Simulation summary

HSE06 gives AlNbO4 (No. 109) an energy of formation of -2.87 eV/atom.
r2SCAN+rVV10 gives NaClO4·2H2O (No. 2) an energy of formation of -0.88 eV/atom.